orthorhombic CaMg<sub>2</sub>MnSe<sub>4</sub> [Fmmm, no. 69] by HSE06 => lattice parameter a 5.629 angstrom, unit cell dimension c 11.07 angstrom, density 4.352 g cm⁻³, mean nearest-neighbour (NN) spacing 2.724 angstrom
monoclinic O<sub>6</sub>Ta<sub>2</sub>Ti [Cm, no. 8] by MACE-MPA-0 (machine-learned potential) => arithmetic mean of the Voigt and Reuss shear moduli 75.53 GPa, polycrystalline Young's modulus (Hill) 202.2 GPa, ΔE relative to the C2/m ordered structure (67% unlike pairs) -4.098 meV per atom, isotropic Poisson ratio (VRH) 0.339, aggregate compressional wave velocity V<sub>P</sub> 6.227 km s⁻¹, transverse elastic wave velocity in the polycrystal 3.076 km s⁻¹
Pb4GeS4Se [R3m] by PBEsol (remark: doubtful: the gap is so narrow that the bands may be crossed or inverted) => computed E<sub>g</sub> (direct) 0.090 eV
monoclinic InPS [C2/m, no. 12] by r2SCAN+D3(BJ) => mean atomic volume 24.9 Å³/atom
FeVP2O8F2 [P-1] by PBEsol+DMFT => maximum long-time d-shell magnetic moment in the paramagnetic phase 4.690 μ_B, instantaneous d-shell moment (maximum over sites) 4.719 μ_B
monoclinic AcLaSeTe<sub>3</sub>Tl<sub>2</sub> [Cm, no. 8], Cm order with 50% unlike pairs by PET-OMat-S (machine-learned potential) => arithmetic mean of the Voigt and Reuss shear moduli 14.26 GPa, polycrystalline Young's modulus (Hill) 36.05 GPa, maximum phonon frequency at Γ (simulation cell) 126.7 1/cm, total energy with respect to the Pm-ordered phase 2.906 meV per atom, isotropic Poisson ratio (VRH) 0.264, aggregate compressional wave velocity V<sub>P</sub> 2.589 km s⁻¹
rhombohedral Bi<sub>3</sub>SbSeTe<sub>5</sub> [R3m, no. 160] by mBEEF (remark: doubtful: it includes the strain energy of another functional's geometry) => formation energy from the elements -0.19 eV per atom
NaAg3HfTe4 [P-43m] by MACE-MPA-0 (machine-learned potential) => aggregate compressional wave velocity V<sub>P</sub> 2.385 km s⁻¹, transverse elastic wave velocity in the polycrystal 0.900 km s⁻¹, Debye temperature derived from elastic moduli 94.07 K
MgZn4Se2Te3 [R3m], +2% uniaxial strain along [11-20] by HSE06 => computed E<sub>g</sub> (direct) 1.523 eV
triclinic Ag<sub>2</sub>BiGaSe<sub>4</sub> [P-1, no. 2], P-1 order by PET-MAD-S 1.6 (machine-learned potential) => transverse elastic wave velocity in the polycrystal 1.331 km s⁻¹, Debye temperature derived from elastic moduli 149.2 K
Si7Ge2Sn5 [R3m], -1.6% biaxial strain in the (10-10) plane by PET-OMat-S (machine-learned potential) => strain energy per atom 5.372 meV per atom, mean in-plane stress σ<sub>∥</sub> (positive = tensile) -2.064 GPa
tetragonal uranium diantimonide [P4/nmm, no. 129], +1.5% uniaxial strain along [110], other dimensions held by PBEsol => net magnetic moment μ 0.00 μB/atom
K3AsP2 [C2/c], +1.6% uniaxial strain along [100] by PBEsol => mean atomic volume 32.2 Å³/atom
LaMnTiSn2 [I-4m2] by r2SCAN (remark: doubtful) => bulk modulus B<sub>0</sub> 71 GPa
monoclinic Cd<sub>3</sub>MgO<sub>6</sub>Zn<sub>2</sub> [Cm, no. 8] by optB88-vdW => computed E<sub>g</sub> (direct) 0.415 eV
orthorhombic Fe<sub>2</sub>NiPd<sub>3</sub>Pt<sub>2</sub> [Amm2, no. 38], -4.5% uniaxial strain along [010] by MACE-MPA-0 (machine-learned potential) => mean atomic volume 14.0 Å³/atom
orthorhombic Al<sub>2</sub>NP [Amm2, no. 38] by rev-vdW-DF2 => k (193 nm) 2.811
rhombohedral O<sub>6</sub>Sc<sub>2</sub>TiV [R3, no. 146] by r2SCANh (remark: not the ground state) => computed electronic band gap 1.36 eV
tetragonal HfNi<sub>2</sub>Y [P4/mmm, no. 123] by PBEsol => mean atomic volume 17.1 Å³/atom
S [Pnnm], +3% biaxial strain in the (001) plane, other dimensions held by evGW0@r2SCAN => computed electronic band gap 4.08 eV [experimental value: unstrained S (native sulfur, Fddd): band gap = 2.6 eV (approximate)]
monoclinic ordered Mg<sub>0.25</sub>Zn<sub>0.75</sub>S<sub>0.75</sub>Se<sub>0.25</sub> [Cm, no. 8] by GW (G0W0@HSE06) => computed electronic band gap 3.85 eV
LiAlPb2O6 [R3] by MACE-MPA-0 (machine-learned potential) => arithmetic mean of the Voigt and Reuss shear moduli 58.36 GPa, polycrystalline Young's modulus (Hill) 141.5 GPa, elastic tensor component C<sub>11</sub> 192.7 GPa, elastic tensor component C<sub>12</sub> 69.36 GPa, elastic tensor component C<sub>13</sub> 29.57 GPa, elastic tensor component C<sub>33</sub> 124.5 GPa
tetragonal Ag<sub>8</sub>Ge [I4/mmm, no. 139] by PET-OMAD-S (machine-learned potential) => bulk modulus B<sub>0</sub> 106 GPa
monoclinic iron(III) niobate [P2/c, no. 13], -2% biaxial strain in the (001) plane by PBEsol => net magnetic moment μ 0.83 μB/atom